{"compound": "PF3 adsorbed on tetragonal MoSi2(110) with mixed Mo/Si termination", "method": "rev-vdW-DF2", "ΔZPE of adsorption [eV]": 0.05, "sum of net atomic Bader charges over the adsorbate [e]": -0.25, "work function change upon adsorption at one adsorbate per 1.25 nm² [eV]": 0.35, "highest adsorbate normal-mode frequency (harmonic approximation) [cm-1]": 786}
{"compound": "SiBr3N(CH3)2 on the Si/Ti-terminated C54 TiSi2(131) surface (a < b < c setting)", "method": "rev-vdW-DF2", "remark": "some starts fell apart, so it may be short-lived", "ΔZPE of adsorption [eV]": 0.01, "sum of net atomic Bader charges over the adsorbate [e]": -0.13, "work function change upon adsorption at one adsorbate per 1.11 nm² [eV]": -0.59, "highest adsorbate normal-mode frequency (harmonic approximation) [cm-1]": 3031}
{"compound": "SiI3OCH(CH3)2 on the Si/Ti-terminated (0001) surface of Ti5Si3", "method": "rev-vdW-DF2", "remark": "the program warned about an electronic state; an adsorbate has partly split", "ΔZPE of adsorption [eV]": -0.01, "sum of net atomic Bader charges over the adsorbate [e]": -1.12, "work function change upon adsorption at one adsorbate per 1.44 nm² [eV]": 0.05, "highest adsorbate normal-mode frequency (harmonic approximation) [cm-1]": 3032}
{"compound": "CH2NCCH on the Al/Cu-terminated (101) facet of the θ phase of CuAl2", "method": "rev-vdW-DF2", "ΔZPE of adsorption [eV]": 0.06, "sum of net atomic Bader charges over the adsorbate [e]": -1.52, "work function change upon adsorption at one adsorbate per 1.41 nm² [eV]": -0.41, "highest adsorbate normal-mode frequency (harmonic approximation) [cm-1]": 3057}
{"compound": "AlCl on the Al/Ru-terminated (110) surface of RuAl", "method": "rev-vdW-DF2", "ΔZPE of adsorption [eV]": 0.05, "sum of net atomic Bader charges over the adsorbate [e]": 0.88, "work function change upon adsorption at one adsorbate per 1.01 nm² [eV]": 0.46, "highest adsorbate normal-mode frequency (harmonic approximation) [cm-1]": 554}
{"compound": "adsorbed cyclo[CH2CH2CH2CHCH] on Al-terminated ZrAl3(110) in the D0₂₃ structure", "method": "rev-vdW-DF2", "ΔZPE of adsorption [eV]": 0, "sum of net atomic Bader charges over the adsorbate [e]": -1.35, "work function change upon adsorption at one adsorbate per 1.47 nm² [eV]": 0.10, "highest adsorbate normal-mode frequency (harmonic approximation) [cm-1]": 2977}
{"compound": "SiF2/ZrSi2(021) (c < a < b setting, Si-terminated)", "method": "rev-vdW-DF2", "ΔZPE of adsorption [eV]": 0.06, "sum of net atomic Bader charges over the adsorbate [e]": -0.16, "work function change upon adsorption at one adsorbate per 0.92 nm² [eV]": 0.31, "highest adsorbate normal-mode frequency (harmonic approximation) [cm-1]": 830}
{"compound": "surface-bound Al(C2H5)Cl2 on aluminum-terminated Ni2Al3(10-11)", "method": "rev-vdW-DF2", "ΔZPE of adsorption [eV]": 0.01, "sum of net atomic Bader charges over the adsorbate [e]": -1.24, "work function change upon adsorption at one adsorbate per 1.21 nm² [eV]": 0.27, "highest adsorbate normal-mode frequency (harmonic approximation) [cm-1]": 2982}